DFT results

We ran r2SCAN+U on double perovskite Ca2CoO6Re and found that its stiffness matrix element C11 is 225 GPa, its stiffness matrix element C12 is 113 GPa, its stiffness matrix element C13 is 104 GPa, its stiffness matrix element C22 is 231 GPa, its stiffness matrix element C23 is 116 GPa and its stiffness matrix element C33 is 244 GPa. We ran DFT (r2SCAN) on Bi3ClO4 [No. 15] and found that its stiffness matrix element C46 is -2.6 GPa. When the magnesium platinum gold oxide MgPt2AuO6 [No. 65] is calculated with DFT (r2SCAN), the stiffness matrix element C44 is 17.1 GPa, the stiffness matrix element C55 is 60.5 GPa and the stiffness matrix element C66 is 87.5 GPa. When K3LiIrO4 [C2/c] is calculated with DFT (r2SCAN), the stiffness matrix element C46 is -8.5 GPa. When F2H4O [No. 14] is calculated with r2SCAN+rVV10, the stiffness matrix element C46 is 0.2 GPa. We ran DFT (r2SCAN) on the magnesium scandium hafnium nitride MgSc2HfN4 [No. 10] and found that its stiffness matrix element C46 is -23.6 GPa. We ran DFT (r2SCAN) on Ho(OH)3 [P63/m] and found that its stiffness matrix element C11 is 124 GPa, its stiffness matrix element C12 is 50.9 GPa, its stiffness matrix element C13 is 68.2 GPa, its stiffness matrix element C33 is 194 GPa and its stiffness matrix element C44 is 34.4 GPa. We ran r2SCAN+rVV10 on C7H8N2O3S [No. 2] and found that its stiffness matrix element C11 is 31.2 GPa, its stiffness matrix element C12 is 15.2 GPa, its stiffness matrix element C13 is 15.6 GPa, its stiffness matrix element C22 is 43.6 GPa, its stiffness matrix element C23 is 11.8 GPa and its stiffness matrix element C33 is 29.8 GPa. When Ca3Ni2Sn4 [C2/m] is calculated with DFT (r2SCAN), the stiffness matrix element C44 is 31.5 GPa, the stiffness matrix element C55 is 20.4 GPa, the stiffness matrix element C66 is 32.6 GPa, the stiffness matrix element C15 is -2.0 GPa, the stiffness matrix element C25 is 3.2 GPa and the stiffness matrix element C35 is -2.8 GPa. We ran DFT (r2SCAN) on V2NiGe [P21/m] and found that its stiffness matrix element C44 is 85.4 GPa, its stiffness matrix element C55 is 89.6 GPa, its stiffness matrix element C66 is 88.3 GPa, its stiffness matrix element C15 is -3.9 GPa, its stiffness matrix element C25 is 28.3 GPa and its stiffness matrix element C35 is -28.1 GPa. When LaYNi [P21/m] is calculated with DFT (r2SCAN), the stiffness matrix element C11 is 63.9 GPa, the stiffness matrix element C12 is 45.7 GPa, the stiffness matrix element C13 is 20.4 GPa, the stiffness matrix element C22 is 72.8 GPa, the stiffness matrix element C23 is 15.3 GPa and the stiffness matrix element C33 is 55.9 GPa. When C18H19N [C2] is calculated with r2SCAN+rVV10, the stiffness matrix element C11 is 16.7 GPa, the stiffness matrix element C12 is 7.7 GPa, the stiffness matrix element C13 is 2.8 GPa, the stiffness matrix element C22 is 15.5 GPa, the stiffness matrix element C23 is 5.4 GPa and the stiffness matrix element C33 is 35.3 GPa. We ran DFT (r2SCAN) on body-centered cubic Hg and found that its stiffness matrix element C11 is 21.1 GPa, its stiffness matrix element C12 is 17.5 GPa and its stiffness matrix element C44 is 4.7 GPa. When BiTeSe [C2/m] is calculated with r2SCAN+rVV10, the stiffness matrix element C11 is 66.9 GPa, the stiffness matrix element C12 is 7.3 GPa, the stiffness matrix element C13 is 7.5 GPa, the stiffness matrix element C22 is 64.1 GPa, the stiffness matrix element C23 is 30.0 GPa and the stiffness matrix element C33 is 54.8 GPa. When Y2Pd4GaSn3 intermetallic [No. 115] is calculated with DFT (r2SCAN), the stiffness matrix element C11 is 137 GPa, the stiffness matrix element C12 is 79.9 GPa, the stiffness matrix element C13 is 105 GPa, the stiffness matrix element C33 is 149 GPa, the stiffness matrix element C44 is 24.8 GPa and the stiffness matrix element C66 is 24.1 GPa. We ran DFT (r2SCAN) on the barium palladium silicide BaPdSi [No. 198] and found that its stiffness matrix element C11 is 96.8 GPa, its stiffness matrix element C12 is 53.2 GPa and its stiffness matrix element C44 is 30.2 GPa.